First-principles data

HSE06 run on diamond cubic Si (Fd-3m), Al on Si's site next to interstitial Fe, charge +1, spin 2, about Cs symmetry, nucleus: Si with 3 Si at 2.35 to 2.36 Å, 1 Al at 2.46 Å and 1 Fe at 2.80 Å, 2.8 Å from the atom with the most spin finished: net spin on the atom (in its Voronoi cell) = 0.020 electrons, net s spin on the atom (in its PAW sphere) = 0.004 electrons, net p spin on the atom (in its PAW sphere) = 0.007 electrons, net d spin on the atom (in its PAW sphere) = 0.001 electrons